Computed values

- SnGe₉Si₂ (P3m1), Ga_{Sn}, substituted fraction x = 1/4: DFT (PBEsol) ΔE_sub -0.3 eV
- Hf₄TiC₅ (C2/m), Nb_{Hf} (site 2 of 2), substituted fraction x = 1/12: vdW-DF-cx (remark: doubtful: it includes the strain energy of another functional's geometry) ΔE_sub 0.7 eV
- Au₂In₂SnSb (Pmm2), Ag_{In} (site 1 of 4), substituted fraction x = 1/8: DFT (PBEsol) ΔE_sub 0.2 eV
- TiNb₂N₃ (P2₁/m), Bi_{Ti}, substituted fraction x = 1/4: DFT (PBEsol) ΔE_sub 7.8 eV
- Al₃P₂As (Imm2), Pb_{Al} (next to 1 As and 3 P), substituted fraction x = 1/15: DFT (PBEsol) (remark: doubtful: it includes the strain energy of another functional's geometry) ΔE_sub 2.3 eV
- Ga₆AsSb₅ (Cm), Al_{Ga} (site 6 of 6), substituted fraction x = 1/18: DFT (PBE) (remark: doubtful: it includes the strain energy of another functional's geometry) ΔE_sub 0.0 eV
- SiGe (P-3m1), Pb substituting for Ge (next to 4 Si), 1 in 16: DFT-LDA ΔE_sub 1.4 eV
- laitakarite (Bi₄Se₃), Sn_{Bi} (next to 6 Se), substituted fraction x = 1/16: PBE+D3 ΔE_sub -0.2 eV
- Ga4Al3Sb7 (Cm), As substituting for Sb (site 1 of 7), 1 in 21: DFT-LDA (remark: doubtful: it includes the strain energy of another functional's geometry) ΔE_sub -0.5 eV
- SnSi₂Ge₃ (I4̄m2), In_{Sn}, substituted fraction x = 1/5: DFT-LDA ΔE_sub 0.5 eV
- ZrTiSi₄ (F222), Hf_{Zr}, substituted fraction x = 1/6: DFT (PBEsol) ΔE_sub 0.1 eV
- CaCu₅ (P6/mmm), Y_{Ca}, substituted fraction x = 1/6: DFT (PBEsol) ΔE_sub -0.4 eV
- Mg₂Cd₃Te₅ (Cm), Li_{Mg} (site 2 of 2), substituted fraction x = 1/6: DFT (r2SCAN) ΔE_sub 1.1 eV
- ZrMo₂ (I4₁/amd), Hf_{Zr}, -0.8% biaxial strain in the (001) plane, 1/8 doping: optB88-vdW (remark: doubtful: it includes the strain energy of another functional's geometry) ΔE_sub -0.1 eV
- MgCdZnO₃ (Cm), Ni_{Zn}, substituted fraction x = 1/6: r2SCAN+rVV10 (remark: doubtful: it includes the strain energy of another functional's geometry) ΔE_sub 1.7 eV
- Hf₂Nb₃WN₆ (P3m1), Zr_{W}, substituted fraction x = 1/4: DFT (PBE) ΔE_sub -4.4 eV
- Sc₂LaAlO₆ (R3), Sn_{Al}, substituted fraction x = 1/4: SevenNet-0+D3(BJ) (machine-learned potential) ΔE_sub 3.7 eV
- cubic SrTiO3 (Pm-3m), Bi substituting for Sr, 1 in 8: PET-OMat-S (machine-learned potential) ΔE_sub 5.2 eV
- Ti3WAl8 (Amm2), Mn substituting for Ti (site 2 of 3), 1 in 9: DFT (PBEsol) ΔE_sub 1.3 eV
- ScZnAlO4 (R3m), Si substituting for Al, 1 in 4: DFT (r2SCAN) ΔE_sub 3.7 eV
- Ga₅As₄Sb (Cm), Se_{As} (site 2 of 4), substituted fraction x = 1/12: DFT-LDA (remark: doubtful) ΔE_sub 0.1 eV
- WSeTe (P63mc), V substituting for W, under -1.5% of biaxial strain in the (0001) plane, 1 in 8: PET-OMat-S+D3(BJ) (machine-learned potential) ΔE_sub -0.7 eV
- KInTe2 (I4/mcm), Zn substituting for In, 1 in 8: DFT (r2SCAN) (remark: doubtful: it includes the strain energy of another functional's geometry) ΔE_sub 1.2 eV
- LiMg₆MnO₈ (P4/mmm), H_{O} (next to 6 Mg), substituted fraction x = 1/16: DFT (PBEsol) ΔE_sub 5.2 eV